When adsorbed IrF6 on Ir(100) is calculated with rev-vdW-DF2, the minimum Ir-Ir bond length between adsorbate and surface is 2.62 angstrom, the shortest F–Ir bond length between adsorbate and surface is 2.06 angstrom and the largest Ir-F bond length inside the adsorbate is 2.18 angstrom.